α-cristobalite SiO2(101) with 4.9 single silanols per nm², C atom (in a molecule with no bond to the surface; bonded to 2 H, C and S; one of 2 alike) of intact adsorbed Et2S, coverage 0.61 per nm² by r²SCAN ΔSCF on r²SCAN+rVV10 geometries (remark: its lab check passed, but had no case like this) → C 1s binding energy (referenced to the vacuum level of the adsorbate-free surface, calibrated to one measured line) 290.75 eV